Calculations on gaseous NiH(dmap) (dmap: 1-dimethylamino-2-propoxide) with ωB97M-V//ωB97X-D3(BJ) yield a ground-state spin multiplicity of 3.

With ωB97M-V//ωB97X-D3(BJ), we obtain for gaseous VCl3(NHtBu)⁻ (anion of: (tert-butylamido)trichlorovanadium) a ground-state spin multiplicity of 3.